Formula, Case, Theory, Shortest bond from adsorbate C to surface Hf [Å]
"SiMe4 adsorbed on hydroxylated monoclinic HfO2(-111), with 2.3 terminal OH and 2.3 bridging OH per nm²", 0.76 intact molecules per nm², r2SCAN+rVV10, 3.02